DFT results

Crystal & Symmetry & Method & Remark & Formation energy referenced to the Amm2 phases of BaSrTi$_2$O$_6$ and BaSrHf$_2$O$_6$ [meV per atom] \\
\hline
BaSrHfTiO$_6$ & Pmmm, #47 & MACE-MPA-0 (machine-learned potential) & doubtful: the cell and its end members may not have kept one structure & 13.66 \\